Calculated properties

4H-SiC(0001), with one H on each top Si atom, after adsorbing 6.1 HCl per nm², in-plane supercell area: 0.98 nm2 | r2SCAN+rVV10 (remark: a rebuilt layer, which a real surface needn't reach; from a provisional projection; on the hexagonally stacked one of this polytype's two terraces) | mean ICOHP per Cl–Si bond, added Cl with 1 Si neighbours: -7.37 eV | mean Cl-Si bond order (ICOBI) for added Cl bonded to 1 Si: 0.88
rearranged form of α-cristobalite SiO2(101) with NH2, after replacing 3.7 NH2 per nm² by Cl, in-plane supercell area: 1.63 nm2 | r2SCAN+rVV10 (remark: from a provisional projection; the surface is metastable, as it has a lower form) | mean ICOHP per Cl–Si bond, added Cl with 1 Si neighbours: -8.15 eV | mean Cl-Si bond order (ICOBI) for added Cl bonded to 1 Si: 0.90
Si(110), H-capped at every top Si atom, with Cl in place of 4.8 H per nm², in-plane supercell area: 1.25 nm2 | r2SCAN+rVV10 (remark: from a provisional projection) | mean ICOHP per Cl–Si bond, added Cl with 1 Si neighbours: -6.86 eV | mean Cl-Si bond order (ICOBI) for added Cl bonded to 1 Si: 0.87